* ZnBeSi2As4 (space group I-4, No. 82), Cu_Be center: r²SCAN, against HSE06's band edges acceptor level above the VBM 0.22 eV, deepest defect energy level (above the VBM or below the CBM, whichever is closer) 0.22 eV, defect PL peak position 1.48 eV, classical capture barrier 8.96 eV